Simulation summary

B2 CoFe [Pm-3m] by PBEsol (remark: doubtful) => DOS within ~0.2 eV of E_F 0.677 states/eV per atom